Calculated properties

Compound; Symmetry; Functional; Energy of mixing from WRhNi2 and NbRhNi2 in the P4/mmm structure [meV/atom]
NbWRh2Ni4; Cmmm; MACE-MPA-0 (machine-learned potential); -16.24